Computed values

1. orthorhombic magnesium chromate (Cmcm): r²SCAN density 3.22 g/cm³, energy above competing phases -82 meV/atom, cohesive energy 5.04 eV/atom